Computed values

[PET-MAD-S 1.6 (machine-learned potential)] Ca6STeSe4 in C2/m: lowest zone-center optical phonon frequency (negative if imaginary) = 91.94 cm-1
[SevenNet-l3i5 (machine-learned potential)] MnFe2PtNi2 in Pmmm (remark: doubtful: it relaxed to a cell whose proportions differ from the given one's by over 8%): lowest zone-center optical phonon frequency (negative if imaginary) = 75.72 cm-1
[PET-OMat-S (machine-learned potential)] CuFeP2 in P21/m: lowest zone-center optical phonon frequency (negative if imaginary) = 82.77 cm-1
[SevenNet-l3i5 (machine-learned potential)] Fe5B2 in C2/c: lowest zone-center optical phonon frequency (negative if imaginary) = 104.5 cm-1
[PET-OMat-S (machine-learned potential)] LiCoC4O4 in I-4m2: lowest zone-center optical phonon frequency (negative if imaginary) = 40.63 cm-1
[MACE-MPA-0 (machine-learned potential)] KVSe2 in P63/mmc: lowest zone-center optical phonon frequency (negative if imaginary) = 36.50 cm-1
[SevenNet-l3i5 (machine-learned potential)] PbCd2SnS4 in Pmmm: lowest zone-center optical phonon frequency (negative if imaginary) = -64.15 cm-1
[LDA] GeC in P63/mmc, -2.4% uniaxial strain along [0001]: lowest zone-center optical phonon frequency (negative if imaginary) = 27.80 cm-1
[BLYP] Ag2SrO2 in P-3m1: lowest zone-center optical phonon frequency (negative if imaginary) = 65.94 cm-1
[PBEsol] SrTiH4 in R-3m, at 6 GPa: lowest zone-center optical phonon frequency (negative if imaginary) = 128.4 cm-1
[PBEsol] Pt2Ga5 in R-3m: lowest zone-center optical phonon frequency (negative if imaginary) = 55.18 cm-1
[PBEsol] La4RhCu3 in Pmm2: lowest zone-center optical phonon frequency (negative if imaginary) = 33.50 cm-1